Computed values

Task: estimate the optB86b-vdW result for TiZrSi2 [C2/m].
Answer: volume 16.3 Å3/atom